Simulation summary

r2SCAN+rVV10 predicts that a single Pd adatom on Mo(211) (remark: the slab's magnetism may be an artefact) has a d_min(adatom–Mo) at the saddle point of the lowest-energy hopping path of 2.60 angstrom, an adatom height at the transition state of the easiest hop, relative to the clean surface's outermost atom of 1.38 angstrom, an atoms-in-molecules (AIM) charge at the saddle point of the minimum-barrier hop of -0.57 e and an absolute Hirshfeld spin moment of the adatom at the saddle point of the easiest hop of 0.01 μ_B.